Calculated properties

Compound & Case & Theory & Remark & Result \\
\hline
SiO2(101) (α-cristobalite, 4.9 single silanols/nm²) & band of the symmetric C-H stretch of CH3 bonded to Mo (one mode per cell) at the reacting site after the step O-MoCl4* + AlMe3 → O-MoMeCl3* + AlMe2Cl (earlier: MoCl5 binds at O-H and loses Cl as HCl), 1.6 nm² per periodic cell & rev-vdW-DF2 & the product may have lower forms & ⟨d⟩ of the stretching bonds 1.106 Å \\
β-Si3N4(0001) with surface densities of 6.0 nm⁻² for NH2 and 6.0 nm⁻² for NH & band of the symmetric N-H stretch of weakly hydrogen-bonded NH2 bonded to Si (one mode per cell) at the reacting site before the step N-H* + SiCl4 → N-SiCl3* + HCl, 1.5 nm² per periodic cell & r2SCAN+rVV10 & - & ⟨d⟩ of the stretching bonds 1.011 Å; Cartesian spring constant between the bonded atoms along the internuclear axis 41.9 eV/Å²; H···N hydrogen-bond length 2.24 Å \\
(2×1) phase of Cl-covered Si(001) & band of the symmetric Si-Cl stretch of Cl bonded to Si (mixed with the Si-Si stretch of Si bonded to three Cl and Si; motion of the slab's own bonds; one mode per cell) at the reacting site after the step SiCl2(g) + Cl* → SiCl3* (at a surface Si atom), 2.4 nm² per periodic cell & r2SCAN+rVV10 & the product may have lower forms & ⟨d⟩ of the stretching bonds 2.035 Å; Cartesian spring constant between the bonded atoms along the internuclear axis 15.3 eV/Å² \\
hydroxylated monoclinic HfO2(001), with 7.6 bridging OH per nm² & band of the O-H stretch of OH bonded to two Hf (one mode per cell) at the reacting site before the step O-H* + O-HfCl3* → (O)2HfCl2* + HCl (earlier: HfCl4 binds at O-H and loses Cl as HCl; one surface proton had also moved), 1.1 nm² cell & PBEsol & - & ⟨d⟩ of the stretching bonds 0.970 Å \\